Simulation summary

Task: estimate the LDA result for ZrTiS$_4$Br$_4$ (C2) (remark: doubtful: it includes the strain energy of another functional's geometry).
Answer: formation energy -1.35 eV atom⁻¹

Task: estimate the PET-OMat-S (machine-learned potential) result for V$_4$NbB$_4$ (I4/m).
Answer: formation energy -0.36 eV atom⁻¹

Q: What does HSE06 give for Ga$_6$N$_2$SbAs$_3$ (P1)?
A: The formation energy is -0.22 eV atom⁻¹.

Task: estimate the PET-OMat-S+D3(BJ) (machine-learned potential) result for BeZn$_2$SSe$_2$ (Imm2).
Answer: formation energy -0.75 eV atom⁻¹

Q: What does PBEsol give for SrSnO$_3$ (Imma)?
A: The formation energy is -2.32 eV atom⁻¹.

Task: estimate the LDA result for SrPdAg (P-6m2).
Answer: formation energy -0.35 eV atom⁻¹

Q: What does BLYP give for Mo$_4$Ir$_3$Rh (I4/mmm) (remark: doubtful: it includes the strain energy of another functional's geometry)?
A: The formation energy is -0.23 eV atom⁻¹.

Q: What does PET-OMat-S (machine-learned potential) give for HfZrMoIr (F$\bar{4}$3m)?
A: The formation energy is -0.56 eV atom⁻¹.

Q: What does AM05 give for NiCu$_2$Sn$_2$ (P$\bar{6}$m2)?
A: The formation energy is -0.15 eV atom⁻¹.

Q: What does HSE06 give for Mg$_3$Ir$_2$PdIn$_3$ (P$\bar{6}$2m)?
A: The formation energy is -0.41 eV atom⁻¹.

Q: What does HSE06 give for Hf$_5$In (P$\bar{6}$2m)?
A: The formation energy is -0.07 eV atom⁻¹.

Q: What does rMS-RPBEl give for YTiPt (P4/nmm)?
A: The formation energy is -0.88 eV atom⁻¹.

Q: What does HSE06 give for TaZrTi$_2$N$_4$ (Pmm2) (remark: doubtful: it includes the strain energy of another functional's geometry)?
A: The formation energy is -1.58 eV atom⁻¹.

Task: estimate the PET-OMat-S (machine-learned potential) result for LaLu$_3$Co$_4$Si$_4$ (I4mm).
Answer: formation energy -0.71 eV atom⁻¹

Q: What does HSE06 give for Pb$_4$Se$_3$Te (Cmmm)?
A: The formation energy is -0.56 eV atom⁻¹.

Task: estimate the PBEsol result for BaCdSn2Se4 (C2/m).
Answer: formation energy -0.82 eV atom⁻¹

Task: estimate the AM05 result for Zn5S2Se2Te (R3m) (remark: doubtful: it includes the strain energy of another functional's geometry).
Answer: formation energy -0.61 eV atom⁻¹

Q: What does HSE06 give for Hf3ZrCN3 (Pm-3m)?
A: The formation energy is -1.67 eV atom⁻¹.

Task: estimate the rMS-RPBEl result for Ba$_2$AlBiO$_6$ (Fm$\bar{3}$m).
Answer: formation energy -2.06 eV atom⁻¹

Q: What does PBEsol give for Al$_{2}$GaInN$_{4}$ (Pmm2)?
A: The formation energy is -0.83 eV atom⁻¹.

Task: estimate the optB86b-vdW result for CdZr$_2$N (R3m) (remark: doubtful: it includes the strain energy of another functional's geometry).
Answer: formation energy -1.07 eV atom⁻¹

Q: What does OFR2 give for Ba$_3$OS$_2$ (P$\bar{3}$m1)?
A: The formation energy is -2.34 eV atom⁻¹.

Q: What does PET-MAD-S 1.6 (machine-learned potential) give for AgCu$_2$SbTe$_4$ (I$\bar{4}$2m)?
A: The formation energy is -0.08 eV atom⁻¹.

Q: What does r2SCAN give for TiPdAu$_2$ (Pmmn)?
A: The formation energy is -0.49 eV atom⁻¹.